crystal & space group & case & theory & remark & result \\
\hline
Sr3PtAl3Sn2 & P-62m & - & DFT-PBEsol & - & electronic density of states near the Fermi level (within about 0.4 eV) 0.449 states/eV per atom \\
WTiSn2S8 & C2/m & neutral S interstitial, 24-atom cell & r²SCAN+SOC & doubtful: the cell's symmetry or starting geometry may have kept it from a lower structure & electronic density of states near the Fermi level (within about 0.4 eV) 0.376 states/eV per atom \\
Ru4Rh & P-3m1 & Au_Ru center (site 4 of 4), 12.5% Au-doped & DFT-HSE06 & - & electronic density of states near the Fermi level (within about 0.4 eV) 0.688 states/eV per atom \\
AgCu3 & Imma & (001)-oriented surface, thickness t = 7.4 Å & DFT-r2SCAN & - & surface energy per unit area 1.15 J m-2 \\
W3S4Te2 & Cm & Bi_Te center (site 1 of 2), 1 of 6 replaced & HSE12 & - & calculated largest gap near E_F 0.927 eV; calculated gap between the highest occupied and lowest unoccupied levels 0.393 eV; cell spin magnetic moment 1 μB; maximum site-projected spin moment 0.238 μB \\
Ca4Ru4B3C & I4mm & - & DFT-r2SCAN & - & formation enthalpy -0.28 eV per atom \\
CdSnAsSb & Cc & (010)-oriented surface, thickness t = 9.0 Å & r²SCAN+D3(BJ)-ATM & - & electron affinity (EA) 4.31 eV \\
ZrTeS4 & P2/m & ultrathin sheet, 2L & r²SCAN+D3(BJ) & - & cleavage energy E_cl 0.32 J m-2 \\
Ca2Ag5Zn2 & P4/mmm & Au substituting for Zn, 1 in 8 & WC & doubtful: it includes the strain energy of another functional's geometry & substitution energy E_sub -0.36 eV \\
SrPt4Ge12 & Im-3 & Si substituting for Ge, 4.17% Si & MS0 & - & electronic density of states near the Fermi level (within about 0.4 eV) 0.471 states/eV per atom \\
ScBiSe & P4/nmm & - & AM05 & - & electronic density of states near the Fermi level (within about 0.4 eV) 0.539 states/eV per atom \\
Y2ZrAs3 & I4/mmm & (110)-oriented surface, thickness t = 11.2 Å & r²SCAN+SOC & - & electronic density of states near the Fermi level (within about 0.2 eV) 0.278 states/eV per atom \\
RuNi2Cu & R3m & (11-20) surface, 6.4 Å film & DFT-r2SCAN & - & electronic density of states near the Fermi level (within about 0.2 eV) 1.091 states/eV per atom; spin polarization around the Fermi energy -34.34 %; maximum site-projected spin moment 1.112 μB \\
RuPtNi2Al2 & P4mm & neutral V_Ru center, cell size N_atoms = 24 & DFT-r2SCAN & - & electronic density of states near the Fermi level (within about 0.4 eV) 0.738 states/eV per atom \\
PdNi5Se8 & I-4m2 & neutral V_Se center (next to 4 Ni), cell size N_atoms = 28 & rVV10 & - & electronic density of states near the Fermi level (within about 0.4 eV) 0.583 states/eV per atom \\
Hf3PtS4Te4 & P2/m & - & DFT (LDA) & - & electronic density of states near the Fermi level (within about 0.4 eV) 0.297 states/eV per atom \\